Formula	Symmetry	Case	Functional	Remark	Result
Ru2Si	Pnma	Cl dopant on a Ru site, 4c Ru position, closest atom Si at 2.45 Å	PBEsol + defect scattering theory	not checked against measurements	isotropic average of the dilute-limit defect resistivity per at.% 43.6 μΩ cm per at.%
the third intermediate in the aqueous cleavage of the Si-Si bond of Si(SiH3)(OH)2-SiH3 (a cluster model of silicon) by water (helped by ethylenediamine)	-	3 further explicit waters, etchant at 1 mol/L, associative path; at this point: with the bond broken and a new group on the center	B3LYP-D4/C-PCM	-	Si-Si bond distance (bond to the leaving group) 4.122 Å